Formula  Space group  System  Theory  Remark  Result
Ru(0001) surface with a 1/4 ML p(2×2) oxygen adlayer in hcp hollow sites  -  surface Ru atom (bonded to H and 9 Ru, and to C of the adsorbate; 1.2 Å below the adsorbate-free surface's top heavy atom) beside the adsorbed product of the step Ru(EtCp)2 → C14H17Ru* + H* (Ru(EtCp)2 dissociates at a C-H bond of an ethyl's CH3), at a coverage of 0.99/nm²  r2SCAN ΔSCF on r2SCAN+rVV10 geometries  its lab check passed, but had no case like this; the product may have lower forms  binding energy Eb of the ruthenium 3d5/2 level with respect to the Fermi energy after calibration to one experimental line 279.58 eV; XPS chemical shift of Ru 3d5/2 from the substrate component -0.42 eV; ΔBE_initial(Ru 3d5/2) vs. substrate peak -0.38 eV; final-state term of ΔEB(Ru 3d5/2) relative to the substrate peak -0.04 eV
carbon  P6_3/mmc, hexagonal  graphite-type, shear plane (0001), shear direction [2-1-10], all other σij = 0  r2SCAN+rVV10  -  min. C-C distance at max. stress (neighbors defined at zero strain) 1.42 Å; longest C–C bond length at peak stress (bonds as defined in the unstrained crystal) 1.42 Å
m-HfO2(010) with TiN(001) top and bottom electrodes and 7.5 additional O atoms per nm²  -  O atom (bonded to 4 Hf at 2.13 to 2.37 Å; 2.0 Å from the defect's centre; 4.5 Å into the monoclinic HfO2(010) from the electrode's outer plane) at an O vacancy (4.4 Å into the monoclinic HfO2(010) from the electrode's outer plane) in a stack  PBEsol ΔSCF on r2SCAN geometries  atoms' shifts narrowly missed their lab check; one small model of the interface  EB(O 1s, with defect) − EB(O 1s, same atom without defect) 0.65 eV; O 1s binding-energy shift excluding final-state screening, vs. the same atom with no defect 0.74 eV; O 1s ΔBE, final-state part (with defect minus without, same atom) -0.09 eV
amorphous GaZnO_x (Ga/Zn = 5/1)  -  Ga atom (neighbours O at 1.81, 1.84 and 1.86 Å; nearest metal Ga at 2.73 Å; 1.86 Å from the defect) with the most spin in its sphere at an O vacancy holding one H (charge 0; as H on metal; the missing O was bonded to 2 Ga and 1 Zn; nearest metals Ga at 1.8 Å, Ga at 2.0 Å, Zn at 2.4 Å, Ga at 3.1 Å and Ga at 3.1 Å)  LAK on r2SCAN geometries  not checked against measurements; a learned potential made the glass; the isotropic part lacks core polarization; this form is never the stable one in HSE06  ⁶⁹Ga isotropic HFC constant 958 MHz; principal value of A(⁶⁹Ga) with the smallest magnitude 890 MHz; ⁶⁹Ga HFC tensor principal value of intermediate magnitude 894 MHz; ⁶⁹Ga HFC tensor principal value of greatest magnitude 1091 MHz
clean TiN(100) slab  -  C atom (bonded to 2 N, and to Ti of the surface) of intact adsorbed 1,3-dimethylimidazol-2-ylidene, at a coverage of 0.86/nm²  r2SCAN on r2SCAN+rVV10 geometries  the hole is probably overscreened in this small cell  net Bader charge of the core-ionized carbon atom, core-hole charge included -0.23 e; adsorbate's uptake of Bader electrons in response to core ionisation (overstates the charge transfer) 1.01
a-In–Ga–Zn–O with cation ratio In:Ga:Zn = 1:1:2  -  In atom (neighbours O at 2.13, 2.16, 2.18 and 2.24 Å; nearest metal Zn at 3.23 Å; 1.96 Å from the defect) with the most spin in its sphere at an O vacancy (charge +1; the missing O was bonded to 2 In and 2 Zn; nearest metals Zn at 1.9 Å, In at 2.0 Å, In at 2.5 Å, Zn at 3.0 Å and Ga at 3.4 Å)  DFT-r2SCAN  not checked against measurements; a learned potential made the glass; this method's Ga and In couplings were 30 to 70% too small in two measured radicals; the isotropic part lacks core polarization; this form is never the stable one in HSE06  Fermi contact term for ¹¹⁵In 3033 MHz; smallest-magnitude eigenvalue of the In-115 hyperfine matrix 2954 MHz; ¹¹⁵In A-tensor principal value (middle by absolute value) 2956 MHz; principal value of A(¹¹⁵In) with the largest magnitude 3190 MHz
third transition state in the aqueous cleavage of the Ge-O bond of Ge(OH)3-OSiH3 (a cluster model of SiGe's oxide) by water  -  3 further explicit waters, in pure water, associative path; at this point: H transfer  ωB97M-V/SMD//B3LYP-D4  -  Wiberg bond order (WBO) of the germanium–oxygen bond to the leaving group 0.42; intrinsic atomic orbital partial charge on the central germanium atom 1.73 e; q_IAO(leaving O) -0.89 e
reaction Mo(Cp)* + H* → Mo* + CpH* on Si-terminated Mo3Si(110)  -  -  RPBE//rev-vdW-DF2  this method puts whole depositions too far uphill  reaction energy with each species adsorbed separately 1.98 eV
amorphous GaZnO_x (Ga/Zn = 1/5)  -  Zn atom (neighbours O at 1.96, 2.02 and 2.15 Å; H at 1.62 Å; nearest metal Zn at 2.81 Å; 1.62 Å from the defect) at interstitial H (charge -1; as H on metal; nearest metals Zn at 1.6 Å, Zn at 1.7 Å, Zn at 2.2 Å, Zn at 2.8 Å and Zn at 3.2 Å)  HSE06 on r2SCAN geometries  such values missed their lab check; a learned potential made the glass; usually not the lowest form at this charge; includes a lasting rearrangement of the glass  zinc-67 quadrupolar coupling C_Q -21.1 MHz; quadrupole asymmetry parameter η 0.65
three-coordinated Si defect (2 × N, 1 × O neighbors) near the interface of Si(001) with Si2N2O  -  3.5 Å into the amorphous Si2N2O from interface 1, total charge 0, reaction: Si-H + HF → Si-F + H2  DFT-r2SCAN  one path at one site in one model; the products have a lower arrangement; not checked against measurements  EFS relative to isolated neutral passivated site + HF(g) -0.53 eV
ferroelectric orthorhombic hafnium dioxide  -  Va_{Hf} defect, charge -1, spin 1/2, about C1 symmetry, nucleus: O with 1 O at 1.32 Å and 2 Hf at 2.26 to 2.39 Å, 1.32 Å from the atom with the most spin  DFT-HSE06  the state is in doubt; the electron may be partly the host's own  l = 1 component of the spin population in the atom's PAW sphere 0.264 electrons
interstitial C at the Σ5 symmetric tilt grain boundary (210)[001] in NiSi2 with the fluorite (CaF2) structure  -  area per solute atom of 1.30 nm²  RPBE  not checked against measurements  minimum segregation energy over all sites, referenced to an interstitial site in bulk NiSi2 (negative = attractive) -2.45 eV
the gas-phase dissociative ionization e⁻ + SnCpMe3 → SnMe3⁺ + Cp + 2 e⁻  -  -  PBE0-D3(BJ)//ωB97X-D3(BJ)  not checked against measurements  thermochemical threshold at 0 K 8.69 eV
gaseous Nb(vinyl)F3  -  name: trifluoro(vinyl)niobium  ωB97M-V//ωB97X-D3(BJ)  not checked against measurements; a ground state's spin is unsure  electron affinity (adiabatic) 1.21 eV
Co_5 cluster on α-cristobalite SiO2(101) functionalized with F at 4.9 per nm²  -  lowest-energy 3D or upright configuration  r2SCAN+rVV10  -  minimum Co-Co interatomic distance in the cluster 2.28 Å; shortest adsorbate–O(surface) distance 1.96 Å; net Bader charge of the cluster 0.87 e; net spin magnetization of the cluster by Hirshfeld partitioning 10.8 μB; adhesion energy from a single-point free-cluster reference at the supported geometry (positive if bound) 1.35 eV
H-passivated Si(100)-2×1 with each dimer atom bonded to one H  -  reaction Si-H* + Si2Cl6 → Si-Si(SiCl3)Cl2* + HCl, cell footprint 1.18 nm², gas pressure set to 10 Pa  transition-state theory on HSE06-D3(BJ)//r2SCAN+rVV10  r2SCAN+rVV10 missed its lab check on sticking probabilities; with estimated vibrations  lg(k/s⁻¹) for the reaction starting from the adsorbed state, 250 °C -4.8